Computed values

monoclinic ordered Si0.1Ge0.9 [Cm, monoclinic] was studied in PBEsol, where its transverse speed of sound in a polycrystal equals 3.165 km/s and its elastic Debye temperature equals 368.9 K. hexagonal Y3Sc3AuSi2 [P-62m, hexagonal] was studied in HSE06, where its theoretical band gap equals 0.0 eV. cubic FrCsAgGaCl6 [F-43m, cubic] was studied in PET-MAD-S 1.6 (machine-learned potential), where its formation energy equals -1.6 eV per atom. Within mBEEF, monoclinic Ta2CuPdAl2 [C2/m, monoclinic] is found to have a volume of 15 Å³ per atom.